## zinc-blende GaAs (F-43m), Ga_As-O_As, charge state -1, Cs symmetry
PBEsol at r²SCAN's lattice results
average distance between the defect O and its 3 neighbouring Ga atoms in a supercell of 64 lattice sites sampled at a single k-point: 2.021 Å

## an intermediate of the gas-phase ligand exchange MoHCl4 + BH3 → MoH2Cl3 + BH2Cl, doublet, with both the old and the new bonds, off the path
ωB97X-V results
separation of the boron and chlorine atoms between which the reaction forms a bond: 1.92 Å
boron-chlorine bond order from Mayer analysis for the bond that the reaction forms: 0.72

## adsorbate-free Ru(0001), band of the skeletal bend at CH bonded to two C, Pt and Ru (mixed with the bend of CH bonded to two C, Pt and Ru; the higher in wavenumber of 2 such; one mode per cell) at the reacting site after the step Pt(MeCp)Me3 → C9H15Pt* + H* (Pt(MeCp)Me3 dissociates at a C-H bond of the ring's methyl), slab model with a cell area of 1.0 nm²
PBEsol results
remark: not checked against measurements; the product may have lower forms
integrated IR absorption intensity per cell, polarised along the surface normal: 0.3 km/mol

## the reaction SiBr* → Br* + Si* on Si-terminated Mo5Si3(110)
optB88-vdW//rev-vdW-DF2 results
remark: the same calculation in rev-vdW-DF2 missed its lab check
intrinsic activation energy of the surface step, from the adsorbed reactant: 0.75 eV

## the aqueous cleavage of the Si-Ge bond of SiH2(GeH3)-GeH3 (a cluster model of SiGe) by F⁻, 4 further explicit waters, etchant at 1 mol/L, associative path
B3LYP-D4/C-PCM results
remark: this method missed its lab check; ωB97M-V's barriers for Ge and SiGe are far above those from measured etch rates
Gibbs free energy rise ΔG (25 °C, between the two barrier-defining points of ωB97M-V): 97.0 kJ/mol

## Re (P63/mmc), Ca_Re center
RPBE on r²SCAN geometries results
remark: not checked against measurements; may not be converged with the cell's size
dissolution energy of Ca, referenced to bulk Ca: 4.11 eV

## isolated Bi atom on a single WS2 layer
transition-state theory on PBEsol results
remark: the same calculation in r2SCAN+rVV10 missed its lab check on barriers; a closer site of lower spin may have been missed; the prefactor is assumed, and may be tenfold off; only a scale, as the barrier is under 3 kT
rate constant k_hop(25 °C) per path, easiest direction: 1.5e+12 s⁻¹
rate constant k_hop(100 °C) per path, easiest direction: 2.5e+12 s⁻¹
rate constant k_hop(250 °C) per path, easiest direction: 4.9e+12 s⁻¹
rate constant k_hop(400 °C) per path, easiest direction: 7.5e+12 s⁻¹

## La2Hf2O7 glass, reaction Hf-O + H2 → Hf-H + H-O of one molecule with one Hf-O bond, lowest value found among bonds of this type
r²SCAN+rVV10 results
remark: barely checked against measurements; a learned potential made the glass; probably about 0.2 eV too low, to judge by coupled cluster on molecules; the search is unsure in glasses with a metal; the molecule may have easier ways to react; the energy may include a settling of the glass
ETS (vs. free gas + empty glass): 0.52 eV

## monoclinic (P21/c) ZrO2 with V on 6.25% of the cation sites and N on 3.12% of the anion sites, stress-free, one quasi-random Zr30V2O62N2 cell
r²SCAN+rVV10 results
remark: not checked against measurements
calculated band gap (counting any defect levels): 2.6 eV

## the gas-phase dissociative ionization e⁻ + B(CH2Ph)Cl2 → B(CH2Ph)Cl + Cl⁺ + 2 e⁻
CCSD(T)//ωB97X-D3(BJ) results
remark: not checked against measurements
Eth (thermochemical, 0 K): 18.09 eV

## clean β-Si3N4(0001) slab, C atom (bonded to 3 H and C; 2.3 Å above the adsorbate-free surface's top heavy atom) of intact adsorbed SiH2(NEt2)2, adsorption density 0.67 nm⁻²
r²SCAN+rVV10 results
remark: the surface is metastable, as it has a lower form; partly dissociated, with a bond stretched by over 18%; at best metastable, as a reacted form is lower
C-H bond distance: 1.09 Å
d_C-C: 1.52 Å

## P21/c monoclinic phase of HfO2 with Ce dopants occupying 12.5% of cation sites, epitaxially strained to the (111) plane of the polar phase at 0% biaxial strain, in its own lowest-energy orientation, single Hf28Ce4O64 SQS
r2SCAN results
remark: not checked against measurements; the monoclinic phase is strongly distorted
ΔE vs. polar Pca21 film: 25.7 meV per formula unit

## hydroxylated α-Al2O3(0001), with 15.3 bridging OH per nm², reaction Ni(CO)4 → Ni(CO)3* + CO (neutral ligand's displacement), 1.37 nm² cell
transition-state theory on r²SCAN+rVV10 results
remark: not checked against measurements
common logarithm of the rate constant in s⁻¹ for the adsorbed reactant to cross the barrier at 300 °C: 4.5
common logarithm of the rate constant in s⁻¹ for the adsorbed reactant to cross the barrier at 400 °C: 5.9

## aqueous [ScBr(H2O)5]²⁺ ion, S = 0 state in an octahedral environment
B3LYP-D4/C-PCM with no outer waters results
highest harmonic frequency: 3822 1/cm

## beta-Ga2O3, Ca_Ga center, Ga site, CN = 6 (O), d_avg = 2.00 Å, M = 1 μB (q = 0), 0 μB (q = -1)
DD-r²SCAN results
remark: the carrier changes its orbital on the way; such barriers missed their lab check, and real ones can be far lower
classical activation energy for electron capture at charge 0, from the CC diagram: 1.06 eV
non-radiative electron-capture barrier by Marcus theory, starting from charge state 0: 1.32 eV

## hydroxylated monoclinic HfO2(001), with 7.6 bridging OH per nm², N atom (in C12H29N3Ta; bonded to C and Ta) of the adsorbed product of the step O-H* + Ta(NtBu)(NEt2)3 → O-Ta(NtBu)(NEt2)2* + HNEt2, coverage 0.95 per nm²
r²SCAN ΔSCF on r²SCAN+rVV10 geometries results
remark: not checked against measurements; the product may have lower forms
core-level N 1s binding-energy shift (relative to N bonded to C and Ta in gaseous Ta(NtBu)(NEt2)3): -0.17 eV
initial-state part of the N 1s shift (relative to N bonded to C and Ta in gaseous Ta(NtBu)(NEt2)3): 0.70 eV
final-state (screening) part of the N 1s shift (relative to N bonded to C and Ta in gaseous Ta(NtBu)(NEt2)3): -0.87 eV

## nitrogen vacancy with added oxygen near the interface between Si3N4 and (001) silicon, d_int = 2.1 Å (in a-Si3N4, from interface #1)
HSE06 results
remark: one site in one model; includes a wider rearrangement of the stack; the defect moves or rebonds away from this site; this method missed its lab check
thermodynamic charge-state transition energy (+1/-1) from the top of the silicon valence band: 0.50 eV

## the transition state for diffusion of B into the Cu(100) surface, 1.7 B atoms/nm², between its most stable site up to 2.15 Å deep and that 2.15 to 4.3 Å deep
rev-vdW-DF2 results
remark: a whole plane shifted sideways, so it may depend on the slab's size
lower frequency of the two B modes orthogonal to the reaction coordinate in a rigid host: 493 1/cm
B vibrational frequency (higher of two transverse modes, frozen lattice): 717 1/cm

## hydroxylated α-cristobalite SiO2(101) (single silanols, 4.9 OH/nm²), reaction Y-O-H* + AlMe3 → Y-O-AlMe2* + CH4 (next cycle's ligand exchange; following O-H* + YCp3 → O-Y(C5H5)2* + CpH and then O-Y(C5H5)2* + H2O → O-Y(C5H5)(OH)* + CpH and then O-Y(C5H5)(OH)* + H2O → O-Y(OH)2* + CpH; the grafted Y is bonded to three O and one OH of the surface), computational cell spanning 1.63 nm^2
HSE06-D3(BJ)//r²SCAN+rVV10 results
remark: a surface group had already gained or lost an atom, unlike in the equation; the starting fragment isn't quite the equation's
calculated electronic gap of the thin slab model with its surface states prior to the reaction step: 6.60 eV
vacuum-referenced highest occupied level of the unreacted slab: -7.75 eV
slab ε_LUMO referenced to the vacuum level (before reaction): -1.15 eV
calculated thin-slab band gap with surface states for the activated complex: 5.67 eV
calculated HOMO–LUMO gap of the thin slab after reaction (including surface states, any gaseous by-product removed): 4.81 eV
vacuum-aligned highest occupied eigenvalue of the slab in the final state without any gas-phase product: -6.35 eV

## amorphous In-Ga-Zn-O (In:Ga:Zn = 2:3:1), O atom (bonded to 3 In and 1 Zn at 1.94 to 2.26 Å), defect-free, melt-quenched sample 3
r2SCAN results
remark: such values missed their lab check; a learned potential made the glass
¹⁷O quadrupole coupling C_Q (eQV_zz/h): -0.91 MHz
asymmetry parameter η of the electric field gradient tensor: 0.56

## reaction MoHCp2Cl* → MoCp2Cl* + H* on Mo(110)
rev-vdW-DF2 results
dTS(Mo-H), breaking bond: 2.36 Å
TS imaginary mode frequency with a frozen slab (absolute value): 407 1/cm
net Bader charge of the adsorbate at the transition state: -2.63 e
zero-point vibrational energy correction to the forward reaction barrier: -0.07 eV

## a free-standing (110) film of 8 cation layers cut from tetragonal (P42/nmc) Hf0.5Zr0.5O2, indexed on a 3.6 × 3.6 × 5.2 Å cell, Hf and Zr in alternate planes, with 2 H2O taken up on each face per 26 Å² cell
one-shot HSE06 on r²SCAN+rVV10 orbitals and geometries results
remark: the same calculation in r2SCAN+rVV10 missed its lab check; the bare film is only metastable; it may have no barrier to the lower form; only metastable
E_ads per H2O on the clean slab (negative if exothermic): -1.434 eV

## pristine GaN (10-10) facet, Si atom (in H4Si2; bonded to 2 H and Si, and to N of the surface; one of 2 alike) of reacted Si2H6 (split into H4Si2 (on N) and 2 × H (on Ga)), adsorption density 1.01 nm⁻²
HSE06 ΔSCF on r²SCAN+rVV10 geometries results
remark: not checked against measurements; other products may be lower
Si 2p3/2 binding energy shift relative to Si bonded to 3 H and Si in gas-phase Si2H6: -0.52 eV

## InAl3As4 (P-43m), Sr_In center, ordered phase of the alloy
r2SCAN results
remark: this charge state isn't settled
nearest-neighbor Sr-As distance (charge state +1): 2.89 Å
Sr off-site displacement, q = +1: 0.48 Å

## RuF5* → RuF4* + F* on a RuSi(110) slab (CsCl type, Ru/Si-terminated) with a preadsorbed H coverage of 10.3 nm⁻², periodic surface cell of 0.97 square nanometres
harmonic transition-state theory on RPBE//rev-vdW-DF2 results
remark: the barrier may be far too high, as the path may not begin at the reactant's lowest pose; the layer rearranges into a higher form than its reference, and a lower one may exist; the barrier may be far too high, as the top wasn't joined to the reactant; no saddle, as the path falls straight to the products; may be too fast, as any rise to the separated fragments isn't counted
log10 γ (reaction probability per gas-phase collision with the surface, no blocking by the layer, 300 °C): 0.0

## (2×1) Ge(100) with one hydrogen atom chemisorbed on each atom of the surface dimers, etch step (*Ge)2(*GeH)Ge• + CF3I(g) → (*Ge)2(*GeH)GeI + CF3(g) (the dangling bond taking I from CF3I), lateral cell size: 1.28 nm²
RPBE//r²SCAN+rVV10 results
remark: r2SCAN+rVV10 missed its lab check on barriers; no saddle was found; semilocal DFT tends to lower or remove radicals' barriers; the barrier from the intact adsorbed state is unknown
max(E_later − E_earlier) over all pairs of states on the reaction pathway, desorption included: 0.00 eV

## ZrSi2 (Cmcm), Na migration by the vacancy mechanism, on Si's site, paired with a vacancy of Si, axes c < a < b
r2SCAN results
remark: not checked against measurements; activation energies built on it missed their lab check
Em along [100]: 1.15 eV
upper bound on the migration barrier within the (010) plane: 1.18 eV
upper-bound activation energy for migration in three dimensions: 2.01 eV
maximum saddle-point energy of the dopant-moving jumps, with the lowest dopant–vacancy pair as zero: 1.15 eV

## rutile SnO2 (P42/mnm), Ga on Sn's site next to interstitial H, charge +1, spin 1/2, about C1 symmetry, nucleus: Sn with 6 O at 2.06 to 2.08 Å, 4.67 Å from the atom with the most spin
r²SCAN on HSE06 geometries results
remark: the isotropic part lacks core polarization
isotropic ¹¹⁹Sn hyperfine coupling constant A_iso: 22.3 MHz
anisotropic ¹¹⁹Sn hyperfine coupling constant b (A∥ = a + 2b): 0.48 MHz

## amorphous indium-zinc oxide (1:3 In:Zn), O atom (bonded to 1 In and 2 Zn; 3.20 Å from the defect) at an O vacancy (charge 0; the missing O was bonded to 1 In and 3 Zn; nearest metals Zn at 1.8 Å, Zn at 1.9 Å, In at 2.2 Å, Zn at 2.8 Å and Zn at 3.4 Å)
HSE06 on r²SCAN geometries results
remark: such values missed their lab check; a learned potential made the glass
¹⁷O quadrupole coupling C_Q (eQV_zz/h): 4.62 MHz

## orthorhombic (Pca2_1) Hf0.5Zr0.5O2(001) ferroelectric capacitor with V(111) electrodes at zero bias, 8 cation planes thick, ordered alloy, bcc V strained to fit the film, abrupt single-domain model, polarization counted from cubic fluorite, at the interface that the polarization points toward
r²SCAN+rVV10 results
remark: not checked against measurements; an electrode reconstructed; the film reconstructed here
vertical distance between the outermost film cations and the electrode's surface plane: 2.08 Å
buckling of the first electrode layer: 0.39 Å
QTAIM charge per unit area on the closer half of the electrode: 2.14 e/nm²
avg. Bader charge, outermost film O: -1.34 e
maximum protrusion of film oxygen beyond the film's outermost cations: 1.57 Å

## anatase TiO2, vanadium incorporated on the Ti sublattice, charge 0, spin 1/2, about Cs symmetry, nucleus: Ti with 6 O at 1.90 to 1.99 Å, 3.01 Å from the atom with the most spin, mean of 2 alike
HSE06 results
remark: hardly checked against measurements for such a metal
⁴⁷Ti hyperfine matrix eigenvalue with the smallest absolute value: -4.11 MHz
principal titanium-47 hyperfine parameter of intermediate magnitude: -4.55 MHz
largest-magnitude principal value of the ⁴⁷Ti hyperfine tensor: -5.36 MHz
core spin-polarisation contribution to the ⁴⁷Ti Fermi contact term: 0.20 MHz

## hydroxylated monoclinic ZrO2(-111), with 4.5 bridging OH per nm², C atom (in C6H17HfN2O; bonded to 2 H, N and C; one of 2 alike) of the adsorbed product of the step O-Hf(NEtMe)3* + H2O → O-Hf(NEtMe)2(OH)* + HNEtMe (earlier: Hf(NEtMe)4 binds at O-H and loses NEtMe as HNEtMe), coverage 0.75 per nm²
HSE06 ΔSCF on r²SCAN+rVV10 geometries results
remark: its lab check passed, but had no case like this; the product may have lower forms
C 1s binding energy (referenced to the vacuum level of the adsorbate-free surface, calibrated to one measured line): 290.37 eV